Calculated properties

Compound, Space group, Case, Method, Remark, Result
NZn₃Zr₃, Fd3̄m, "substitutional Ti impurity at the Zr site, 1 in 12", PET-OMat-S (machine-learned potential), -, substitution energy 0.3 eV
Co₂MoTi₃(101) slab, P4/mmm, 5.7 Å film, PBEsol, -, average DOS within approximately ±0.2 eV of the Fermi level 1.208 states/eV per atom
C₆Nb₂Si₃W, P3m1, "neutral Si vacancy defect (site 1 of 3), 48-atom cell", r2SCAN+SOC, -, average DOS within approximately ±0.4 eV of the Fermi level 0.293 states/eV per atom
Mo₃TaW, I4mm, -, r2SCAN, -, length of lattice vector a 3.175 Å; unit-cell edge length c 15.97 Å
CdSe₂Te₂Zn₃, R3m, -, r2SCAN+D4, -, calculated minimum direct band gap 1.087 eV
O₆PdPtSe₂, P1̄, -, rev-vdW-DF2, -, heat of formation -0.7 eV per atom
FeRhPdZn, F-43m, "neutral Zn-on-Pd antisite, 32-atom cell, from the pure elements", r2SCAN, -, E_f 0.9 eV
Al₂As₆Ga₃In, C2, -, r2SCAN, -, atomic volume 24 Å^3/atom
InS₃Si, C2/m, "2D slab, 2 layers", mTASK, -, calculated energy band gap 2.7 eV
AuCs₂CuI₆, I4/mmm, -, PBEsol, -, compression modulus 14 GPa
ThNiSi, I41md, -, MS-PBEl, -, average DOS within approximately ±0.2 eV of the Fermi level 0.853 states/eV per atom
Cd₃Zr(111) slab, Pm3̄m, 12.5 Å film, r2SCAN, -, average DOS within approximately ±0.2 eV of the Fermi level 0.804 states/eV per atom
Ti3Ta2NbRu6, I4/mmm, "neutral Ta vacancy, 24-atom cell", PBEsol, -, average DOS within approximately ±0.4 eV of the Fermi level 0.475 states/eV per atom
GeNiO₃(112̄0) slab, R3̄, 9.9 Å film, r2SCAN, -, magnetic moment per atom 0.4 μ_B/atom
La₄Mg₃, Cmmm, "neutral Mg vacancy defect (site 1 of 2), 28-atom cell, Mg-rich", r2SCAN+SOC, doubtful: it includes the strain energy of another functional's geometry, E_f 0.9 eV
BiCaMg, I4/mmm, -, LDA, -, calculated energy band gap 0.0 eV
MoN₃Ta₂(110) slab, Pmc2₁, 8.2 Å film, r2SCAN, -, surface energy σ 2.3 J m⁻²
MgPb2Sn2Se5, Imm2, -, PET-OMat-S (machine-learned potential), -, heat of formation -0.6 eV per atom
MoTa₈, I4/mmm, "neutral N in an interstitial position, 27-atom cell, from the pure elements", PBEsol, doubtful, E_f -2.6 eV
AuBiO₂(001) slab, P2₁/m, 11.8 Å film, r2SCAN, -, calculated energy band gap 1.8 eV
RuNi4Al5, C2/m, -, HSE06, doubtful: it includes the strain energy of another functional's geometry, heat of formation -0.8 eV per atom
InMgSc₂, Pmmm, "neutral In vacancy defect, 32-atom cell, from the pure elements", r2SCAN, -, E_f 2.7 eV
Pt₂S₂SeTe, P2/m, -, HSE03, -, average DOS within approximately ±0.4 eV of the Fermi level 0.118 states/eV per atom
rutile-type O₂Ru(100) slab, -, 11.2 Å film, PET-OMAD-S (machine-learned potential), -, surface energy σ 1.7 J m⁻²
CrIrNi, -, "thin film exposing the (010) face, about 8 Å thick (on the ordered crystal's own axes)", HISS, -, work function Φ 4.9 eV
AsScTe, P4/nmm, -, r2SCAN, -, heat of formation -1.1 eV per atom
Bi2Pd, Pa-3, "neutral Pd-on-Bi antisite, 24-atom cell", MVS, -, average DOS within approximately ±0.4 eV of the Fermi level 0.464 states/eV per atom
CHfRu₃, Pm3̄m, "substitutional Zr impurity at the Hf site, 1 in 8", HSE03, -, average DOS within approximately ±0.4 eV of the Fermi level 0.235 states/eV per atom
NaCl-type AmP(001) slab, -, 14.0 Å film, LDA, -, work function Φ 3.9 eV
MoNb₅Ti₂(100) slab, I4/mmm, 6.8 Å film, r2SCAN+D3(BJ)-ATM, -, surface energy σ 2.4 J m⁻²
NiV₅(010) slab, Cmmm, 18.1 Å film, r2SCAN, -, surface energy σ 3.1 J m⁻²
Sc₂Se, P6₃/mmc, -, r2SCAN+SOC, -, average DOS within approximately ±0.4 eV of the Fermi level 1.274 states/eV per atom